orthorhombic Gd3AcV4O16 (C222) / HSE06 / calculated band gap with spin-orbit coupling 4.51 eV